First-principles data

a Ca3In2O6(130) slab [Pbam, No. 55] was studied in r²SCAN (remark: may be polar), where its specific surface energy equals 1.35 J/m^2.

Within r²SCAN, a MgAg3Sn(010) slab [P21/m, No. 11] is found to have a specific surface energy of 0.68 J/m^2.

The (0001) surface of Na2Se2 [P63/mmc] was studied in r²SCAN, where its specific surface energy equals 0.37 J/m^2.

a tetragonal zinc orthotitanate(110) slab was studied in r²SCAN, where its specific surface energy equals 1.07 J/m^2.